First-principles data

Formula & Space group & Case & Method & Remark & Result \\
\hline
monoclinic PtPdAu2 & #10 & +1.5% [100] uniaxial strain, lateral dimensions fixed & LDA & - & calculated electronic band gap 0.00 eV \\
WSSe & P-6m2 & +1.6% biaxial strain in the (0001) plane & GFN1-xTB (tight binding) & - & volume per atom 18.3 Å^3/atom \\
rhombohedral InGaSc2N4 & #160 & - & PBE & - & directional harmonic mean hole mass ⟨1/m_h*⟩⁻¹ 0.548 m0 \\
trigonal HfTiN2 & #156 & uniaxial [1-100] strain of +1% & MACE-MPA-0 (machine-learned potential) & - & total energy per atom referenced to zero strain 1.141 meV atom⁻¹; stress along the uniaxial loading direction (positive for tension) 3.426 GPa \\
tetragonal Cu2InAlSe4 & #82 & uniaxial [100] strain of +3% & PBE & doubtful: it includes the strain energy of another functional's geometry & total energy per atom referenced to zero strain -0.494 meV atom⁻¹ \\
tetragonal Ti2RhCu & #123 & - & MACE-MPA-0 (machine-learned potential) & - & heat of formation -0.41 eV/atom \\
Tl2BrCl & P4/mmm & - & optB88-vdW & - & minimum optical phonon frequency ω_min at the Γ point (imaginary modes negative) 12.50 1/cm \\
BaMg14Ga & Amm2 & +1% biaxial strain in the (010) plane & LDA & - & volume per atom 23.5 Å^3/atom \\